| Crystal | Symmetry | Method | Electronic density of states near the Fermi level (within about 0.2 eV) [states/eV per atom] |
|---|---|---|---|
| tetragonal Pb4SnCGe4 | I-4m2 | r²SCAN | 0.199 |